DFT results

- Fe2CoMnNi4 in Pmmm: SevenNet-0 (machine-learned potential) lowest Γ-point phonon frequency excluding acoustic modes (imaginary reported as negative) 105.6 cm⁻¹
- PbSnSSe in R3m: SevenNet-l3i5 (machine-learned potential) cell volume per atom 27.4 Å^3/atom